With a mean-field microkinetic model on optB88-vdW//rev-vdW-DF2 (worse than guessing on published processes), we obtain for thermal ALD of Ir on Ir(111) from Ir(CH2CHCHCH2)Cp, then O3, then H2 (doses: 10 Pa for 2 s then 100 Pa for 10 s then 100 Pa for 10 s, with 5 s purges) (remark: this model missed its lab check; the model has no sink for the precursor's carbon, so any that stays limits growth; self-limited growth) a net number of Ir atoms deposited per unit area per cycle at 300 °C of 1.8 atoms/nm².